When Li replacing Nb in NbS (P-3m1, #164) (substitution level 1/18) is calculated with HSE06, the mean density of states in a window of roughly ±0.4 eV centred on E_F is 0.421 states/eV per atom.
When Ti replacing Ta (next to 2 Ir and 6 W) in Ta4W3Ir (Pmmm, #47) (substitution level 1/16) is calculated with r²SCAN, the mean density of states in a window of roughly ±0.4 eV centred on E_F is 0.509 states/eV per atom.
When P replacing Te in ZrInTe (P4/nmm, #129) (substitution level 1/8) is calculated with r²SCAN, the mean density of states in a window of roughly ±0.4 eV centred on E_F is 0.493 states/eV per atom.
We ran r²SCAN on Zn replacing Ni (site 3 of 3) in Mn2Ni5Ge (Pbam, #55) (substitution level 1/20) and found that its mean density of states in a window of roughly ±0.4 eV centred on E_F is 0.416 states/eV per atom, its spin polarization near the Fermi level is -16.21 %, its total magnetic moment per cell is 41.23 μB and its maximum spin magnetic moment on a single atom is 3.779 μB.
We ran HSE06 on a neutral native As interstitial in NpAs2 (P4/nmm, #129) (supercell of 24 atoms) and found that its mean density of states in a window of roughly ±0.4 eV centred on E_F is 0.328 states/eV per atom, its spin polarization near the Fermi level is 11.24 %, its total magnetic moment per cell is 26.79 μB and its maximum spin magnetic moment on a single atom is 3.323 μB.
When Hf replacing Ti in TiIr2In (I4/mmm, #139) (20% Hf substitution) is calculated with r²SCAN, the mean density of states in a window of roughly ±0.4 eV centred on E_F is 0.273 states/eV per atom.
We ran HSE06 on a neutral Ru vacancy in TaRu3 (P6_3/mmc, #194) (supercell of 24 atoms) and found that its mean density of states in a window of roughly ±0.4 eV centred on E_F is 0.786 states/eV per atom.
When ScAl2Te4 (Imma) is calculated with r²SCAN, the mean density of states in a window of roughly ±0.4 eV centred on E_F is 0.377 states/eV per atom.
We ran PBEsol on BaNi3Ga2 (P-1) and found that its mean density of states in a window of roughly ±0.4 eV centred on E_F is 0.677 states/eV per atom.
We ran LDA on Zr4Ti3N7 (P-1, #2) and found that its mean density of states in a window of roughly ±0.4 eV centred on E_F is 0.378 states/eV per atom.
We ran PBEsol on Li substituting for Ti in Ti3Ni4 (R-3) (1 in 12) and found that its mean density of states in a window of roughly ±0.4 eV centred on E_F is 0.851 states/eV per atom.
When CaLaY2In8 (R3m, #160) is calculated with BLYP, the mean density of states in a window of roughly ±0.4 eV centred on E_F is 0.611 states/eV per atom.
We ran PBEsol on Ta substituting for Y (site 1 of 2) in YSi3 (I4/mmm) (1 in 8) and found that its mean density of states in a window of roughly ±0.4 eV centred on E_F is 0.393 states/eV per atom.
When Cl replacing O in Bi3Se3O (P6_3/m, #176) (substitution level 1/4) is calculated with HSE06 (remark: doubtful), the mean density of states in a window of roughly ±0.4 eV centred on E_F is 0.254 states/eV per atom.
When Si replacing As (site 2 of 4) in Ga8N3As4Sb (P3m1, #156) (25% Si substitution) is calculated with r²SCAN, the mean density of states in a window of roughly ±0.4 eV centred on E_F is 0.141 states/eV per atom.
When TaNb3AsP3 (Cm) is calculated with r2SCAN-L, the mean density of states in a window of roughly ±0.4 eV centred on E_F is 0.245 states/eV per atom.